a-InZnO (In:Zn = 1:2), O atom (bonded to 1 In and 3 Zn; 3.00 Å from the defect) at an O vacancy (charge +2; the missing O was bonded to 4 Zn; nearest metals Zn at 2.0 Å, Zn at 2.4 Å, Zn at 2.8 Å, Zn at 2.8 Å and Zn at 3.1 Å) by r2SCAN (remark: such values missed their lab check; a learned potential made the glass; includes a lasting rearrangement of the glass) → C_Q(¹⁷O) 2.28 MHz, asymmetry η_Q of the quadrupole coupling tensor 0.73
β-Si₃N₄(0001), surface coverage 6.0 NH₂ nm⁻² and 6.0 NH nm⁻², reaction Ni(CO)4 → Ni(CO)3* + CO (neutral ligand's displacement), surface cell area 1.50 nm² by RPBE//r2SCAN+rVV10 (remark: not checked against measurements) → activation energy from the adsorbed state 1.15 eV, apparent barrier referenced to separated reactants 1.38 eV, backward barrier from the adsorbed products 0.24 eV, energetic span δE, max(E_j − E_i) with state j after state i, desorption included 1.38 eV
fluorinated (0001)-oriented alpha-phase Al₂O₃, fluorine areal density 10.2×10¹⁴ cm⁻², reaction Al(SCH3)* + 2 F* → Al vacancy + AlF2(SCH3)(g) at a top Al atom (originally bonded to 3 F and 3 O), rebuilt surface geometry, in-plane cell area 1.37 nm² by RPBE//r2SCAN+rVV10 (remark: not checked against measurements; the surface has many rebuilt forms, and lower ones may exist) → desorption energy (E_des) of the etch product 3.20 eV
Si-I, C(Si)–Bi(Si) center, ground-state configuration in each charge state by r2SCAN → acceptor ionization energy (0/−) 0.72 eV, dε(0/-1)/dP, referenced to the VBM -3 meV/GPa, d[E_C − ε(0/-1)]/dP -15 meV/GPa
fluorinated (001) surface of monoclinic HfO₂ with a bridging F coverage of 7.6 nm⁻², O atom (bonded to H and C; donating an H bond to O) of intact adsorbed hexafluoroacetylacetone (enol), θ = 0.95 nm⁻² by HSE06 ΔSCF on r2SCAN+rVV10 geometries (remark: its lab check passed, but had no case like this; one of several forms of this termination; the surface is metastable, as it has a lower form; at best metastable, as a reacted form is lower) → O 1s binding energy (referenced to the vacuum level of the adsorbate-free surface, calibrated to one measured line) 539.17 eV, oxygen 1s core-electron binding energy shift (ΔCEBE) from the same level in the substrate 2.69 eV
TaC (space group Fm-3m), interstitial Ar diffusion, lowest-energy state has Ar occupying a C site with that C displaced, Ar partial pressure 1 bar, assuming dilute solution and no compound by PBEsol + harmonic transition-state theory on rescaled r2SCAN geometries and vibrations (remark: not checked against measurements; the small cell strains the interstitial, raising its energy; the small cell strains the saddle, raising its energy; a lower path may have been missed) → log10 permeability in atoms/(m·s) at 100 °C -219.3, log10 permeability in atoms/(m·s) at 400 °C -114.8, log10 permeability in atoms/(m·s) at 800 °C -66.3
a-InGaO (In:Ga = 3:1), In atom (with a share of the trapped electrons; neighbours O at 2.18, 2.22, 2.24 and 2.26 Å; nearest metal In at 2.94 Å; 1.61 Å from the defect) at an O vacancy (charge 0; the missing O was bonded to 3 In; nearest metals In at 1.6 Å, In at 1.8 Å, In at 2.3 Å, Ga at 3.6 Å and In at 3.8 Å) by r2SCAN (remark: such values missed their lab check, which had only other elements; a learned potential made the glass; the sign means little, as η is near 1) → quadrupole coupling constant C_Q of ¹¹⁵In -156 MHz, asymmetry η_Q of the quadrupole coupling tensor 0.95
amorphous SiO₂ with a surface OH density of 4.1 nm⁻², band of the Si-O stretch of OH bonded to Si (mixed with the bend of OH bonded to Si; motion of the slab's own bonds; the 2nd highest in wavenumber of 3 such; one mode per cell) at the reacting site after the step O-H* + SiMe3Cl → O-SiMe3* + HCl, 1.5 nm² supercell by rev-vdW-DF2 (remark: not checked against measurements; one small patch, and a learned potential made the glass; the product may have lower forms) → IR intensity per cell with the field normal to the surface 110 km/mol
hydroxylated wurtzite ZnO(10-10), with 3.0 terminal OH, 3.0 bridging OH and 3.0 H2O per nm², Cl atom (in BCl2; bonded to B; accepting an H bond from O; one of 2 alike) of the adsorbed product of the step O-H* + BCl3 → O-BCl2* + HCl, coverage 0.75 per nm² by PBEsol ΔSCF on r2SCAN+rVV10 geometries (remark: its lab check passed, but had no case like this; the product may have lower forms) → Cl 2p3/2 binding energy (referenced to the vacuum level of the adsorbate-free surface, calibrated to one measured line) 203.66 eV
gas-phase dissociation Zr(NHtBu)(OMe)3 → Zr(NHtBu)(OMe)2 + OCH3 by B2GP-PLYP-D3(BJ)//ωB97X-D3(BJ) (remark: not checked against measurements) → bond dissociation energy at 0 K 4.94 eV
OsAl (space group Pm-3m), Co(Al) center by r2SCAN → Bader charge on Co 0.44 e, local magnetic moment on Co 2.05 Bohr magnetons, V_rel -1.3 Å3, shortest cobalt-osmium distance 2.56 Å, shortest cobalt-aluminum distance 3.01 Å
Ni₂Al₃ (space group P-3m1), Y diffusion by exchange with a vacancy, substituting for Ni, as a complex with a vacant Ni site by r2SCAN (remark: in the lowest pair an atom of Al has filled the Ni vacancy and left its own site empty) → magnetic moment of Y in the lowest-energy state 0 Bohr magnetons, relaxation volume in the lowest-energy state 13.9 Å3, shortest Y-Al distance in the lowest-energy state 2.89 Å, shortest Y-Ni distance in the lowest-energy state 2.97 Å
interstitially incorporated Pt in amorphous Ru₃₇Ta₃₇N₂₆, atom relaxed after insertion at the largest voids, unweighted mean over sites by RPBE on r2SCAN geometries (remark: not checked against measurements; a learned potential made the glass) → formation energy in the Pt-rich limit (bulk Pt reference) 0.29 eV
vacant O site near the boundary between non-crystalline La₂O₃ and non-crystalline HfO₂, 5.4 Å from interface 1 in a-HfO₂, coordinated by 3 Hf, E_F at the a-La₂O₃ VBM, chemical potential referenced to O₂ molecules by HISS (remark: one site in one model; the carrier is trapped on other atoms nearby; not checked against measurements) → formation energy (q = -1) 11.42 eV
Al-doped monoclinic Hf₀.₂₅Zr₀.₇₅O₂ (P21/c) with Al on 12.5% of cation sites and charge-compensating vacancies on 3.12% of O sites, σ = 0, single SQS configuration, Zr₂₁Hf₇Al₄O₆₂ by PBEsol (remark: not checked against measurements; a more distorted form of the stress-free polar phase is lower) → energy difference from the polar Pca2_1 phase, E − E(Pca2_1) -54.9 meV per formula unit
Zr–N bond scission by H₃PO₄(aq) in the Zr(OH)₃-NHZr(OH)₃ cluster model of an oxidized Zr nitride surface, pathway with the entering group first bound to the metal, at 1 M etchant with 3 more explicit waters by r2SCAN-D4/SMD//B3LYP-D4 (remark: this method missed its lab check; the change with temperature is unreliable; the metal has fewer neighbors than in many solids, so may react far more easily than its film; the metal may hold too few waters; ωB97M-V's barriers on metals are below measured ones; forms with a further bridge, which can be much lower, were left out) → base-10 logarithm of the per-bond Eyring rate in s⁻¹ at 80 °C and an etchant concentration of 1 mol L⁻¹ 4.2, base-10 logarithm of the per-bond Eyring rate in s⁻¹ at 160 °C and an etchant concentration of 1 mol L⁻¹ 5.9
bixbyite In2O3 (space group Ia-3), Ca on In's site, on the In site with 6 O neighbours at a mean 2.18 Å, net spin 2 μB at charge +1 and 1 μB at charge 0 by DD-r2SCAN (remark: the same atoms are lower as another defect; such values missed their lab check) → E_em^vert (e⁻ capture, initial q = +1) 1.29 eV
Si dangling-bond defect of the N_2O≡Si type near the interface of Si₂N₂O on Si(001), 3.4 Å into the amorphous Si2N2O from interface 2, total charge 0, reaction: Si• + HF → Si-F + H by HSE06 (remark: one path at one site in one model; the released atom ends up bonded, not free; an end point may not be fully relaxed; the path dips below its start; the reactants have a lower arrangement; not checked against measurements) → reaction energy (negative = exothermic) -1.09 eV
gaseous ZrCl3(OtBu), name: (tert-butoxo)trichlorozirconium by binary-encounter-Bethe (BEB) theory on G0W0 levels//ωB97X-D3(BJ) (remark: not checked against measurements) → peak value of the total electron ionisation cross-section Q_ion 27.0 Å², electron energy E_max at peak ionization cross section 74 eV
Ru2Al3 (space group I4/mmm), interstitial C, most stable site, C next to 2 Al and 4 Ru, C taken from CH4 with release of H2 by RPBE on rescaled r2SCAN geometries (remark: not checked against measurements) → energy of solution ΔE_sol (ZPE not included) 3.09 eV, ZPE-corrected solution energy (ZPE from r2SCAN) 2.56 eV
Sn adatom on bare TiN(111), Ti-terminated by r2SCAN+rVV10 (remark: this method missed its lab check on metal adatoms; the slab's magnetism may be an artefact) → adatom adsorption energy, E_ads = E(slab+atom) − E(slab) − E(atom) -4.528 eV
rutile TiO₂, Ni(Ti) center, +2 charge state, spin-1, near-Cs symmetry by HSE06 (remark: a lower, rearranged state exists; the ground state is unsure) → summed spin population Σρ(Ni) -0.04 electrons, summed spin population Σρ(O) 2.13 electrons, summed spin population Σρ(Ti) -0.09 electrons
4H-SiC, pair made of a vanadium-for-Si substitution and a P-for-C substitution, 4H phase, net charge +1, total spin 1/2, k sites of the carbon and silicon sublattices, approximate point group Cs by r2SCAN on HSE06 geometries → summed spin population Σρ(C) 0.01 electrons, summed spin population Σρ(P) 0.00 electrons, summed spin population Σρ(Si) 0.07 electrons, summed spin population Σρ(V) 0.92 electrons
amorphous Al2O3 on amorphous In3GaZn2O8, Ga atom (bonded to 3 O at 1.78 to 1.81 Å and 1 F at 1.90 Å; bonded to the added F; 0.9 Å into the amorphous In3GaZn2O8 from the interface) at an O vacancy with added F (charge +1; 1.2 Å into the amorphous In3GaZn2O8 from the interface) in a stack by HSE06 ΔSCF (remark: atoms' shifts narrowly missed their lab check; one small model of the interface) → Ga 2p core-level shift with respect to the mean binding energy in the interior of a-In₃GaZn₂O₈ without the defect 0.38 eV